Calculated properties

| compound | space group | theory | ΔHf [eV atom⁻¹] | observed |
|---|---|---|---|---|
| orthorhombic Rb2GaBiH2 | Imm2, no. 44 | r²SCAN+rVV10 | -0.39 | - |
| Li2CaAu4 | I4/mmm | DFT (PBE) | -0.61 | - |
| LaOs4As12 | Im-3 | r2SCAN meta-GGA | -0.44 | - |
| tetragonal ReAlSi | P4/nmm, no. 129 | r2SCAN meta-GGA | -0.52 | - |
| B1 aluminium nitride | - | r2SCAN meta-GGA | -1.46 | AlN (wurtzite, P63mc): formation enthalpy = -318.4 kJ/mol, or -1.65 eV/atom (300 K) |
| rhombohedral antimony arsenide | R3m, no. 160 | r²SCAN+rVV10 | -0.01 | - |
| Li3RhH4 | I4/mmm | r2SCAN meta-GGA | -0.48 | - |
| tetragonal AcRu2In2B | P4/mmm, no. 123 | DFT (PBEsol) | -0.34 | - |
| orthorhombic zirconium orthogermanate | Cmmm, no. 65 | r2SCAN meta-GGA | -2.65 | - |
| rhombohedral RbNF6 | R-3, no. 148 | r²SCAN+rVV10 | -0.85 | - |
| monoclinic KWOF5 | Cm, no. 8 | r²SCAN+rVV10 | -2.96 | - |
| KNa3H4 | Pm-3m | HSE06+D3 | -0.25 | - |
| trigonal Li2MgAu3 | P-3m1, no. 164 | r2SCAN meta-GGA | -0.56 | - |
| monoclinic sodium metathioantimonite | - | rev-vdW-DF2 | -0.74 | - |
| rhombohedral Na2Ti3S6 | R-3, no. 148 | r²SCAN+rVV10 | -1.61 | - |
| Pb2YPdO6 | Cmmm | r2SCAN meta-GGA | -1.61 | - |
| triclinic CsAu(IO3)4 | P1, no. 1 | r2SCAN meta-GGA | -0.45 | - |
| Tl2GeAs2 | Ibam | r²SCAN+rVV10 | 0.04 | - |
| tetragonal Cs3CdH5 | I4/mcm, no. 140 | r²SCAN+rVV10 | -0.29 | - |
| monoclinic Mg7H12F2 | Cm, no. 8 | r2SCAN meta-GGA | -0.71 | - |
| PI3 | P31m | rev-vdW-DF2 | 0.01 | PI3 (hexagonal, P63): formation enthalpy = -0.119 eV/atom (298 K) |
| Li6CaAlSi | P3m1 | r2SCAN meta-GGA | -0.18 | - |
| RhZnSb | F-43m | r²SCAN+rVV10 | -0.35 | - |
| monoclinic CsTlWO4 | C2/c, no. 15 | r2SCAN meta-GGA | -2.06 | - |